{"compound": "gas-phase protolysis Si(CH3)3(N(CH3)2) + HCl → SiCl(CH3)2(N(CH3)2) + CH4", "method": "ωB97X-D3(BJ)", "length of the newly formed Si–Cl bond in the first product [Å]": 2.09, "Mayer bond index for the Si-Cl bond formed in the first product": 1.10, "partial atomic charge (Hirshfeld) on Si in product 1 [e]": 0.40, "new H–C bond length in the second product [Å]": 1.10, "Mayer bond order of the new H-C bond in the second product": 1.00}
{"compound": "IGZO", "space_group": "P2/m, No. 10", "system": "substitutional N on the O site, Ga and Zn ordered in rows, charge 0, spin 1/2, on the O site with 2 Ga and 2 Zn at a mean 2.03 Å, about Cs symmetry, nucleus: Zn with 4 O at 1.95 to 1.99 Å, 2.5 Å from the atom with the most spin", "method": "PBEsol on HSE06 geometries", "remark": "the isotropic part lacks core polarization", "⁶⁷Zn Fermi contact parameter a [MHz]": -12.8, "Zn-67 anisotropic HFCC A_dip (A∥ = A_iso + 2A_dip) [MHz]": 3.67}
{"compound": "the aqueous cleavage of the Si-O bond of SiF3-OSi(NH2)3 (a cluster model of silicon oxynitride) by HF2⁻", "system": "3 further explicit waters, etchant at 1 mol/L, associative path", "method": "PBE0-D3(BJ)/SMD//B3LYP-D4", "remark": "this method missed its lab check", "Gibbs energy of the seventh transition state relative to the separated reactants (Si-O breaks, 25 °C) [kJ/mol]": -6.5, "G(product complex) − G(separated reactants) at 25 °C [kJ mol⁻¹]": -47.1}
{"compound": "Sm-doped polar orthorhombic Hf₀.₅Zr₀.₅O₂ (Pca2₁) with Sm on 12.5% of cation sites and charge-compensating vacancies on 3.12% of O sites", "system": "fully relaxed, one Hf₁₄Zr₁₄Sm₄O₆₂ special quasirandom structure (SQS), single-domain, x_1 along the long axis and x_3 along P, with P referenced to fluorite", "method": "HSE06", "remark": "not checked against measurements; the polar phase is strongly distorted", "second-order elastic constant C44 [GPa]": 71, "second-order elastic constant C55 [GPa]": 59, "second-order elastic constant C66 [GPa]": 78}
{"compound": "ordered Hf₀.₅Zr₀.₅O₂", "space_group": "Pc, No. 7", "system": "complex of H in an interstitial position and H in an interstitial position, polar orthorhombic phase, Hf and Zr in alternate (001) planes, charge -1, spin 1/2, about C1 symmetry, nucleus: O with 1 H at 2.13 Å, 2 Hf at 2.13 to 2.20 Å and 2 Zr at 2.13 to 2.33 Å, 4.6 Å from the atom with the most spin", "method": "DD-PBE0 on HSE06 geometries", "remark": "this charge is never the stable one", "isotropic hyperfine interaction with the oxygen-17 nucleus [MHz]": -15.9, "anisotropic ¹⁷O hyperfine coupling constant b (A∥ = a + 2b) [MHz]": -5.56, "quadrupolar coupling constant χ of oxygen-17 [MHz]": -1.04, "N↑ − N↓ in the atom's Voronoi cell [electrons]": 0.036}
{"compound": "an isolated pair of neutral V and Co atoms", "system": "lowest electronic state found, spin-unrestricted", "method": "scalar-relativistic r2SCAN", "remark": "spin-contaminated, so the true ground state's may differ", "difference between the numbers of majority- and minority-spin electrons at 0.25 Å": 0.00, "difference between the numbers of majority- and minority-spin electrons at 0.3 Å": 0.00, "difference between the numbers of majority- and minority-spin electrons at 1.8 Å": 2}
{"compound": "ruthenium", "space_group": "P6₃/mmc, No. 194", "system": "unsupported (0001) film with a thickness of 1.07 nm, made, 5 atomic planes, ordered array of 7.9 O adatoms per nm² on the upper surface", "method": "RPBE on rescaled r2SCAN geometries", "density of states at the Fermi energy per conductor atom [states/(eV atom)]": 1.01}
{"compound": "reaction CHCCH* → CHC* + CH* on Si-terminated PtSi(011) (axes b < a < c)", "method": "harmonic transition-state theory on RPBE//rev-vdW-DF2", "remark": "the surface itself rearranges", "log10 of the reverse rate constant in s⁻¹ at 300 °C, per site at unit coverages": 1.5}
{"compound": "an isolated pair of neutral O and Sr atoms", "system": "lowest electronic state found, relative to the separate atoms", "method": "scalar-relativistic CCSD(T)", "remark": "not checked against measurements", "interatomic potential at 0.15 Å [eV]": 10078.0, "interatomic potential at 0.2 Å [eV]": 5886.1, "interatomic potential at 0.25 Å [eV]": 3780.3, "interatomic potential at 0.3 Å [eV]": 2496.4, "interatomic potential at 0.35 Å [eV]": 1701.5, "interatomic potential at 0.4 Å [eV]": 1197.4}
{"compound": "m-hafnium oxide", "system": "complex of N in an interstitial position and N in an interstitial position, charge 0, atom: N with 1 N at 1.14 Å and 5 Hf at 2.33 to 2.91 Å, part of the defect", "method": "PBEsol ΔSCF on r2SCAN geometries", "remark": "such values missed their lab check", "N 1s core-level binding energy shift relative to substitutional N on the O site in charge state -1 [eV]": 5.10}
{"compound": "elementary step SiH* + * → H* + Si* on Mo(110) with 14.3 Si/nm² pre-adsorbed", "system": "1.12 nm² of surface per periodic cell", "method": "harmonic transition-state theory on RPBE//rev-vdW-DF2", "remark": "the surface itself rearranges", "log10 of the forward rate coefficient in s⁻¹ at 200 °C": 9.9, "log10 of the forward rate coefficient in s⁻¹ at 300 °C": 10.4, "log10 of the forward rate coefficient in s⁻¹ at 400 °C": 10.8}
{"compound": "rock salt-type GaN:Mg,Hf (25% Mg, 25% Hf, relative to all cations)", "system": "stress-free, Ga₂₄Mg₁₂Hf₁₂N₄₈ SQS supercell, one configuration", "method": "r2SCAN+rVV10", "remark": "this method missed its lab check", "ΔE vs. wurtzite (B4) [meV per formula unit]": 179.7}
{"compound": "wurtzite Ga₀.₇₅Sc₀.₂₅N doped with 16.7% La on the cation sites", "system": "stress-free, Ga₂₈Sc₁₂La₈N₄₈ SQS supercell, one configuration", "method": "r2SCAN+rVV10", "mean atomic charge of Ga from Bader analysis [e]": 1.60, "mean atomic charge of La from Bader analysis [e]": 1.83, "mean atomic charge of Sc from Bader analysis [e]": 1.89, "mean atomic charge of N from Bader analysis [e]": -1.71}
{"compound": "gas-phase dissociative electron attachment e⁻ + ZnH(NEtMe) → Zn(NEtMe) + H⁻", "method": "B2GP-PLYP-D3(BJ)//ωB97X-D3(BJ)", "remark": "not checked against measurements", "thermochemical reaction threshold ΔE(0 K) [eV]": 2.90}
{"compound": "C11b TaNi₂", "system": "r²SCAN geometry", "method": "r2SCAN + Boltzmann transport with a constant mean free path", "remark": "not checked against measurements; the lattice has imaginary phonons at 295 K in one or more functionals", "transverse orbital magnetoresistance Δρ/ρ at Bλ = 100 T nm (averaged over three axes) [%]": 0.27, "transverse orbital magnetoresistance Δρ/ρ at Bλ = 1000 T nm (averaged over three axes) [%]": 17, "orbital Δρ∥/ρ0 averaged over three axes at Bℓ = 100 T·nm [%]": 0.14, "orbital Δρ∥/ρ0 averaged over three axes at Bℓ = 1000 T·nm [%]": 8.2}
{"compound": "single gas-phase pair of neutral S and Fe atoms", "system": "lowest-energy electronic solution found, vs. two non-interacting atoms", "method": "scalar-relativistic ωB97M-V", "remark": "not checked against measurements", "interatomic potential at 0.5 Å [eV]": 822.4, "interatomic potential at 0.6 Å [eV]": 477.0, "interatomic potential at 0.7 Å [eV]": 279.1, "interatomic potential at 0.8 Å [eV]": 158.7, "interatomic potential at 0.9 Å [eV]": 92.70, "interatomic potential at 1 Å [eV]": 56.78}
{"compound": "a free-standing (100) film of 7 cation layers cut from polar orthorhombic (Pca21) ZrO2", "system": "polar axis c, bare", "method": "LDA on r2SCAN+rVV10 geometries", "remark": "not checked against measurements", "E_surf (mean of both faces) [J/m²]": 1.7, "ΔE vs. bulk monoclinic (P21/c) [meV per cation]": 439.3, "bulk energy difference ΔE, parent phase minus monoclinic (P21/c) phase [meV per cation]": 40.1, "absolute difference in E_vac between the top and bottom surfaces [eV]": 0.01}
{"compound": "the reaction CH3NH* → CH3N* + H* on Si-terminated C49-TiSi2(021) (axes a < c < b)", "method": "harmonic transition-state theory on r2SCAN+rVV10//rev-vdW-DF2", "remark": "the same calculation in rev-vdW-DF2 missed its lab check on barriers", "log10 of the forward rate coefficient in s⁻¹ at 200 °C": 1.6, "log10 of the forward rate coefficient in s⁻¹ at 300 °C": 3.6, "log10 of the forward rate coefficient in s⁻¹ at 400 °C": 5.1, "log10 of the reverse rate constant in s⁻¹ at 300 °C, per site at unit coverages": 3.4}
{"compound": "2×1-reconstructed clean Si(001)", "system": "reaction GeH4(g) → GeH3* + H* (dissociative adsorption) at neighbouring atoms of two dimers in one row (bare Si and bare Si), cell cross-section 2.36 nm² parallel to the surface", "method": "HSE06-D3(BJ)//r2SCAN+rVV10", "remark": "not checked against measurements", "adsorption energy prior to reaction, negative for binding [eV]": -0.54, "E(product, best site found) − E(separated reactants) [eV]": -2.29}
{"compound": "sapphire (alumina)", "system": "complex of substitutional N on the O site and substitutional C on the Al site, charge 0, atom: O with 1 C at 1.36 Å and 2 Al at 1.97 to 2.21 Å, 1.4 Å from the defect", "method": "PBEsol ΔSCF on r2SCAN geometries", "remark": "such values missed their lab check", "O 1s core-level shift relative to the perfect crystal [eV]": 1.63}
{"compound": "anatase phase of TiO₂", "system": "(001) film strained 50% of the way to the lattice of SrVO3, space group I41/amd, the ideal anatase cell's axes a ≤ b", "method": "LDA", "remark": "not checked against measurements", "cell parameter a [Å]": 3.759, "unit cell parameter b [Å]": 3.759, "unit-cell dimension c [Å]": 9.395, "unit-cell volume per formula unit (V/Z) [Å^3]": 33.19}
{"compound": "single gas-phase pair of neutral F and Ge atoms", "system": "lowest state found, a positive value means Ge is the positive end of the dipole", "method": "scalar-relativistic r2SCAN", "dipole moment μ at an interatomic distance of 0.45 Å [D]": 1.45, "dipole moment μ at an interatomic distance of 0.5 Å [D]": 0.09, "dipole moment μ at an interatomic distance of 0.6 Å [D]": 0.70, "dipole moment μ at an interatomic distance of 0.7 Å [D]": -3.89, "dipole moment μ at an interatomic distance of 0.8 Å [D]": -3.45, "dipole moment μ at an interatomic distance of 0.9 Å [D]": -2.94}
{"compound": "N₂H₄ on unpassivated TiN(100)", "system": "not dissociated, surface concentration 0.86E14 cm-2", "method": "r2SCAN+rVV10", "remark": "this method missed its lab check; the program warned about an electronic state", "E_slab+ads − E_slab − E_ads,free [eV]": -1.21}
{"compound": "bare (110) face of tungsten", "system": "reaction HfI4 → HfI3* + I* at a full inhibitor layer of 3-hexyne (bound by hexyne → C6H9* + ½ H2; 3.4 per nm²), less one molecule per cell,, cell footprint 1.48 nm²", "method": "r2SCAN+rVV10", "remark": "not checked against measurements; an unconfirmed saddle", "apparent barrier (transition state vs. separated reactants) [eV]": -2.41, "shift of the transition-state energy by the inhibitor, inhibited less uninhibited surface, each at its best site [eV]": 2.78}